Simulation summary

rev-vdW-DF2 gives the reaction CH3CH(CH3)NH2* → CH3CH(CH3)NH* + H* on Al-terminated θ-CuAl2(001) (remark: this method missed its lab check) a forward activation barrier from the adsorbed reactant of 0.88 eV and a transition-state energy relative to the gas-phase reactant of -0.29 eV.

optB88-vdW//rev-vdW-DF2 predicts that SiH2N(C(CH3)(NCH(CH3)2))(CH(CH3)2)* → SiHN(C(CH3)(NCH(CH3)2))(CH(CH3)2)* + H* on Co(0001) (remark: the same calculation in rev-vdW-DF2 missed its lab check; the barrier may be far too high, as the path may not begin at the reactant's lowest pose) has a forward activation barrier from the adsorbed reactant of 0.77 eV.

rev-vdW-DF2 gives the dehydrogenation of Hacac* to acac* and H* over Mo(111) (Hacac: acetylacetone (enol), acac: acetylacetonate) (remark: this method missed its lab check) a forward activation barrier from the adsorbed reactant of 0.49 eV and a transition-state energy relative to the gas-phase reactant of -2.00 eV.

optB88-vdW//rev-vdW-DF2 predicts that the elementary step NH2* → NH* + H* at the Hf/N-terminated (100) surface of HfN (remark: the same calculation in rev-vdW-DF2 missed its lab check; the program warned about an electronic state) has a forward activation barrier from the adsorbed reactant of 1.81 eV.